Simulation summary

- gas-phase reaction GaH2I → GaHI + H: a collision-limit estimate on PBE0-D3(BJ) (remark: not checked against measurements) log10 k_∞ (s⁻¹), upper bound, 200 °C -16.9, log10 k_∞ (s⁻¹), upper bound, 300 °C -11.0, log10 k_∞ (s⁻¹), upper bound, 400 °C -6.9
- amorphous SiO2 surface with an OH density of 4.1 nm⁻², tricarbonyl(1,3-cyclohexadiene)ruthenium adsorbed, 1.45 nm² cell: optB88-vdW//r2SCAN+rVV10 (remark: not checked against measurements; one patch of a glass that a learned potential made; the slab has a lower form) E_ads of the molecule (negative = bound) -1.17 eV
- InGaZnO4 with an amorphous structure, O atom (bonded to 1 Ga and 2 Zn at 1.87 to 2.07 Å), defect-free, quenched sample 5: LAK on r2SCAN geometries (remark: such values missed their lab check; a learned potential made the glass) C_Q(¹⁷O) -4.20 MHz
- the gas-phase dissociative ionization e⁻ + AlCl2(AsH3) → AlCl2⁺ + AsH3 + 2 e⁻: CCSD(T)//ωB97X-D3(BJ) (remark: not checked against measurements) thermodynamic energy threshold E_thr at 0 K 8.21 eV
- NH(ads) on (Al,Ni)-terminated NiAl(110) with O preadsorbed at 10.7 nm⁻², 0.94 nm² cell: RPBE//rev-vdW-DF2 (remark: the same calculation in rev-vdW-DF2 missed its lab check on clean surfaces; the surface itself rearranges; the layer rearranges into a higher form than its reference, and a lower one may exist) reaction energy of formation from gaseous NH3 and gaseous H2 0.43 eV, ΔΔE_ads vs. clean surface (positive = weaker binding) 0.25 eV
- BBr* → B* + Br* on W(110): harmonic transition-state theory on r2SCAN+rVV10//rev-vdW-DF2 (remark: the same calculation in rev-vdW-DF2 missed its lab check on barriers) lg(k_fwd/s⁻¹) at 200 °C 11.0, lg(k_fwd/s⁻¹) at 300 °C 11.2, lg(k_fwd/s⁻¹) at 400 °C 11.4, lg(k_rev/s⁻¹) at 300 °C, site-normalised, unit coverages 3.3
- gaseous Sn(vinyl)3, name: trivinyltin: binary-encounter-Bethe (BEB) theory on Hartree-Fock orbitals with an ωB97M-V threshold (remark: not checked against measurements) total electron impact ionisation cross-section at 8 eV 0.172 Å², total electron impact ionisation cross-section at 10 eV 0.576 Å², total electron impact ionisation cross-section at 12 eV 1.82 Å², total electron impact ionisation cross-section at 15 eV 4.13 Å², total electron impact ionisation cross-section at 20 eV 8.14 Å², total electron impact ionisation cross-section at 30 eV 13.9 Å²
- a free-standing (101) film of 8 cation layers cut from polar orthorhombic (Pca21) HfO2, polar axis c, with 1 × (OH⁻ added on the positive face and H⁺ added on the negative face) per 36 Å² cell: HSE06 on r2SCAN+rVV10 geometries (remark: not checked against measurements; sensitive to the arrangement of H; the k-mesh can miss a band edge) ionization potential E_vac − E_VBM at the positively polarized surface 7.00 eV, VBM depth below the vacuum level of the negative polar face 6.72 eV, electron affinity (positive polarization face) 1.72 eV, χ (P⁻ surface) 1.43 eV, calculated electronic band gap (counting any surface states) 5.29 eV
- the aqueous equilibrium [MgF(H2O)5]⁺ ⇌ [MgF(OH)(H2O)4] + H⁺: PBE0-D3(BJ)/SMD//B3LYP-D4 with no outer waters and a literature proton hydration energy (remark: the same calculation in ωB97M-V/SMD missed its lab check; the method's mean absolute error on like measurements is 4.1 log units) acid dissociation constant (pKa) at 25 °C 16.2
- bare Si(001)-2×1 surface, reaction AsH2C(CH3)3(g) → AsHC(CH3)3* + H* (dissociative adsorption) at the two atoms of one dimer (bare Si and bare Si), 2.36 nm² cell: transition-state theory on r2SCAN+rVV10 (remark: this method missed its lab check on barriers) log10[k(400 °C)/s⁻¹], starting from the adsorbed state 9.2, log10[k(600 °C)/s⁻¹], starting from the adsorbed state 10.0, log10[k(800 °C)/s⁻¹], starting from the adsorbed state 10.6, log10[k(1000 °C)/s⁻¹], starting from the adsorbed state 11.0
- Ru (space group No. 194), (1 1 -2 14) free surface, unreconstructed, vicinal to (0001): LDA on rescaled PBEsol geometries (remark: not checked against measurements) surface energy γ 3.57 J/m2
- gaseous SFCl, name: chlorofluorosulfur: CCSD(T)//ωB97X-D3(BJ) (remark: not checked against measurements) vertical ionization energy 9.87 eV, first VDE of the corresponding monoanion 3.61 eV
- diffusion of the Co self-interstitial along the coincidence interface of Si-terminated CoSi2(111) with Ti(0001), matched at 7:12 surface cells, rotated by 10.9°, Ti strained by -2.2% and -2.2%: RPBE (remark: the same calculation in r2SCAN missed its lab check; an idealized interface; the defect probably lies lower away from the interface; not relaxed in its magnetic state; the interface was relaxed in a higher electronic state) migration barrier E_m, [-101] direction 2.47 eV, migration barrier E_m, [1-21] direction 2.47 eV, migration barrier along the easiest direction, referenced to bulk 0.13 eV, migration barrier in the easiest direction minus the bulk's, plus the segregation energy 0.14 eV
- C + Si system (two neutral atoms in free space), lowest electronic state found, relative to the separate atoms: scalar-relativistic MP2 (remark: not checked against measurements) interaction energy ΔE_int at 0.3 Å 918.7 eV, interaction energy ΔE_int at 0.35 Å 639.8 eV, interaction energy ΔE_int at 0.4 Å 453.9 eV, interaction energy ΔE_int at 0.45 Å 328.1 eV, interaction energy ΔE_int at 0.5 Å 241.9 eV, interaction energy ΔE_int at 0.6 Å 139.3 eV
- In-Zn-O in the amorphous phase (In:Zn at. ratio 1:3), In atom (bonded to 5 O; 2.79 Å from the defect) at interstitial H (charge -1; as a hydroxyl; nearest metals Zn at 2.2 Å, Zn at 2.3 Å, Zn at 2.4 Å, Zn at 2.6 Å and In at 2.8 Å): r²SCAN (remark: such values missed their lab check, which had only other elements; a learned potential made the glass; it may ionize in a larger cell; metals trap two of the electrons, and in HSE06 such forms are almost never as stable as charge +1) ¹¹⁵In quadrupolar coupling constant C_Q -275 MHz, electric-field-gradient (EFG) asymmetry η 0.31
- gas-phase reaction Ti(OMe)4 + SiH4 → TiH(OMe)3 + SiH3(OMe): PBE0-D3(BJ) (remark: not checked against measurements) ΔrH(298 K) 67.2 kJ mol⁻¹, entropy of reaction, ΔS_rxn (T = 298 K, P = 1 bar) 24 J/(mol K)
- wurtzite AlN with Mg on 8.33% of the cation sites and Ti on 8.33% of the cation sites, (0001) film at -1% biaxial strain, one quasi-random Al40Mg4Ti4N48 cell, single domain: PBEsol (remark: not checked against measurements) e33 1.68 C m⁻², e31 -0.69 C m⁻², e15 -0.36 C m⁻², e31,f -1.32 C m⁻²
- C–H bond cleavage of C5H6* to C5H5* and H* over Si-terminated Mo3Si(110): rev-vdW-DF2 C–H distance in the transition state, breaking bond 1.58 angstrom, imaginary frequency of the transition state (magnitude, rigid slab) 588 1/cm, Q_ads^TS (Bader, net) -0.78 e, ZPE correction to the forward barrier -0.14 eV
- Mo (space group No. 229), suspended (111)-oriented film, 1.82 nm in thickness,, 20 atomic layers, 300 K, current along [10-1]: RPBE on rescaled r2SCAN geometries (remark: not checked against measurements) ballistic conductance per width G/W at -0.2 eV relative to the Fermi level 12.8 G₀/nm, ballistic conductance per width G/W at -0.1 eV relative to the Fermi level 10.1 G₀/nm, ballistic conductance per width G/W at +0.1 eV relative to the Fermi level 9.89 G₀/nm, ballistic conductance per width G/W at +0.2 eV relative to the Fermi level 11.8 G₀/nm
- P42/nmc tetragonal ZrO2, In on 6.25% of cation sites, compensating O vacancies on 1.56% of O sites, clamped to the polar phase's (001) plane at 0% biaxial strain, in its own lowest orientation, one quasi-random Zr30In2O63 cell: r2SCAN+rVV10 mean Z* of In 3.63 e, mean Z* of Zr 5.39 e, mean Z* of O -2.68 e
- ZnO:Zr (P6_3mc, N_Zr = 8.8×10²⁰ cm⁻³, substitutional on 2.08% of the Zn sublattice), periodic array of neutral dopants, at the undoped r2SCAN lattice, no spin-orbit coupling: r²SCAN (remark: the same calculation in HSE06 missed its lab check) Moss–Burstein shift from rigid-band filling of the pure host to the same electron concentration 1.648 eV, m*_opt (undoped host, rigid bands, same electron concentration) 0.523 m_e, bare plasma energy for the same number of electrons in the rigid bands of the undoped host 2.16 eV
- amorphous In-Ga oxide (In:Ga = 1:5), In atom (bonded to 5 O; 2.83 Å from the defect) at interstitial H (charge -1; as H on metal; nearest metals Ga at 1.7 Å, In at 2.3 Å, Ga at 2.5 Å, In at 2.8 Å and In at 3.1 Å): HSE06 on r2SCAN geometries (remark: such values missed their lab check, which had only other elements; a learned potential made the glass; usually not the lowest form at this charge) ¹¹⁵In quadrupolar coupling constant C_Q 336 MHz
- the reaction RhCl(CO)2* → RhCl(CO)* + CO* on Al/Rh-terminated RhAl(110): rev-vdW-DF2 (remark: this method missed its lab check; it probably has a faster way to split) barrier height from the adsorbed reactant to the transition state 0.19 eV, apparent activation energy relative to the gas-phase reactant -3.15 eV
- monoclinic As2Se3 (space group P21/c), interstitial C: HSE06 (remark: a lower state may be missing; a charge may not be stable; this method missed its lab check on levels) zero-phonon line (ZPL) for hole capture at q = -1 1.22 eV, relaxation energy E_rel (hole capture, initial charge -1) 0.35 eV, emission peak energy for radiative hole capture in charge state -1 0.87 eV, emission linewidth at 300 K for hole capture by the -1 charge state 0.34 eV